DFT results

YSc4InN6 (Pm), C_N (next to 1 In, 3 Sc and 2 Y), 1 in 12 / AM05 (remark: doubtful) / net spin magnetization integrated over the cell 0.244 Bohr magnetons / maximum local spin moment 0.054 Bohr magnetons
langasite-type Pb3Mn3P2TeO14, neutral Te_Pb, 46-atom cell / vdW-DF2 (remark: not the ground state) / net spin magnetization integrated over the cell 30 Bohr magnetons / maximum local spin moment 4.411 Bohr magnetons
Rb2CoSe2 (Ibam), neutral Co_i, 30-atom cell / SOGGA11 (remark: not the ground state) / net spin magnetization integrated over the cell 19 Bohr magnetons / maximum local spin moment 2.278 Bohr magnetons
ZnN6 (C2), F_N (site 4 of 8), 8.33% F / r²SCAN+rVV10 (remark: doubtful: it relaxed to a cell whose proportions differ from the given one's by over 8%) / net spin magnetization integrated over the cell 2 Bohr magnetons / maximum local spin moment 0.616 Bohr magnetons
Li2O (Fm-3m), Mn substituting for Li, 1 in 32 / MS1 (remark: doubtful) / net spin magnetization integrated over the cell 4.023 Bohr magnetons
VNbO4 (P2/c), N_O (next to 2 Nb and 1 V), 1 in 16 / r2SCAN / net spin magnetization integrated over the cell 7 Bohr magnetons / maximum local spin moment 1.580 Bohr magnetons
Ag2In2SiSe6 (Cc), Pb_In (site 1 of 2), 1 in 8 / r2SCAN / net spin magnetization integrated over the cell 1 Bohr magnetons / maximum local spin moment 0.197 Bohr magnetons
W2S3Te (P2/m), neutral Te_W (next to 5 S and 1 Te), 24-atom cell / LDA (remark: doubtful) / net spin magnetization integrated over the cell 0.238 Bohr magnetons / maximum local spin moment 0.043 Bohr magnetons
BiSbOS2 (Cmme), As substituting for S (4-fold site), 1 in 12 / r²SCAN+D3(BJ) (remark: doubtful) / net spin magnetization integrated over the cell 0.250 Bohr magnetons / maximum local spin moment 0.047 Bohr magnetons
TiIrCoSi (F-43m), Mg_Ti, 25% Mg / r2SCAN (remark: not the ground state) / net spin magnetization integrated over the cell 6 Bohr magnetons / maximum local spin moment 1.444 Bohr magnetons
InGa5Al2N8 (P-4m2), Si_N (next to 1 Al and 3 Ga), 1 in 16 / TM / net spin magnetization integrated over the cell 1 Bohr magnetons / maximum local spin moment 0.171 Bohr magnetons
zinc metasilicate (ZnSiO3) (R3m), N_O (site 1 of 3), 4.76% N / PBEsol / net spin magnetization integrated over the cell 0.999 Bohr magnetons / maximum local spin moment 0.462 Bohr magnetons
trinickel silicide (Ni3Si) (Pm-3m), Na_Si, 1 in 8 / r2SCAN (remark: doubtful) / net spin magnetization integrated over the cell 3.861 Bohr magnetons
rubidium tetrafluoromanganate(II) (Rb2MnF4) (C2/m), Bi_Mn, 1 in 4 / r2SCAN / net spin magnetization integrated over the cell 4 Bohr magnetons / maximum local spin moment 4.586 Bohr magnetons
orthorhombic La2CoO4 (Cmce), P substituting for O (6-fold site), 1 in 16 / PBEsol (remark: doubtful) / net spin magnetization integrated over the cell 6.523 Bohr magnetons
InAl3Te4 (P63mc), As_Te (site 1 of 4), 1 in 24 / LDA (remark: doubtful: the moment doesn't fit the electron count, so bands are partly filled on this k-mesh) / net spin magnetization integrated over the cell 0.556 Bohr magnetons / maximum local spin moment 0.128 Bohr magnetons
In3GaAl4P8 (P3m1), neutral V_P (site 3 of 8), 48-atom cell / PBEsol (remark: doubtful: the moment doesn't fit the electron count, so bands are partly filled on this k-mesh) / net spin magnetization integrated over the cell 0.501 Bohr magnetons / maximum local spin moment 0.044 Bohr magnetons
Li2CaMgCl6 (R3), Cu_Ca, 1 in 4 / PBEsol+SOC / net spin magnetization integrated over the cell 0.996 Bohr magnetons / maximum local spin moment 0.524 Bohr magnetons / maximum absolute site-resolved orbital moment m_orb 0.077 Bohr magnetons
orthorhombic copper germanate, Pd_Ge, 25% Pd / MVS (remark: not the ground state; doubtful) / net spin magnetization integrated over the cell 1.999 Bohr magnetons / maximum local spin moment 0.678 Bohr magnetons
HfSnPtS6, Bi_Pt in a sheet, 1 in 4 / HSE06 (remark: doubtful) / net spin magnetization integrated over the cell 1 Bohr magnetons
Co3Al3Si (R-3m), Bi_Si, 1 in 4 / LDA (remark: doubtful) / net spin magnetization integrated over the cell 0.062 Bohr magnetons
PtS (P42/mmc), Mo substituting for Pt, 1 in 16 / r2SCAN (remark: doubtful: the cell's symmetry or starting geometry may have kept it from a lower structure) / net spin magnetization integrated over the cell 0.041 Bohr magnetons / maximum local spin moment 0.036 Bohr magnetons
HfCoAl2 (P4/mmm), Ti substituting for Hf, 1 in 8 / r²SCAN+rVV10 (remark: doubtful) / net spin magnetization integrated over the cell 6.883 Bohr magnetons
KGeTaS5 (P-1), Mo_Ta, 1 in 6 / r2SCAN / net spin magnetization integrated over the cell 1 Bohr magnetons / maximum local spin moment 0.611 Bohr magnetons